The (112̄0) facet of SiC (carborundum) (#194) (slab thickness = 4.3 Å) was studied in GGA-PBE, where its electron work function equals 5.63 eV. Experiment gives SiC (phase not stated) a work function of 3.5 eV (effective Richardson value, thermionic emission).